First-principles data

MnCuZn2 (space group No. 225)
functional: DFT (r2SCAN)
unscreened plasma frequency: 7.41 eV
RMS Fermi velocity: 9.11 ×10⁵ m/s
λ × ρ0: 9.33 ×10⁻¹⁶ Ω m²
charge-current spin polarization Pj: 62 %

Mn2TaAl (space group No. 225)
functional: DFT (r2SCAN)
unscreened plasma frequency: 3.91 eV
RMS Fermi velocity: 3.97 ×10⁵ m/s
λ × ρ0: 13.4 ×10⁻¹⁶ Ω m²
charge-current spin polarization Pj: 37 %

antiperovskite Y3InC
functional: DFT (r2SCAN)
unscreened plasma frequency: 0.72 eV
RMS Fermi velocity: 2.73 ×10⁵ m/s
λ × ρ0: 272 ×10⁻¹⁶ Ω m²

CaRuCu (space group No. 74)
functional: DFT (r2SCAN)
unscreened plasma frequency: 4.98 eV
RMS Fermi velocity: 6.16 ×10⁵ m/s
λ × ρ0: 13.1 ×10⁻¹⁶ Ω m²
lowest Drude plasma frequency: 2.75 eV
largest principal plasma frequency: 7.22 eV
electrical resistivity times electron mean free path (ρ·λ) for transport along the best axis: 6.98 ×10⁻¹⁶ Ω m²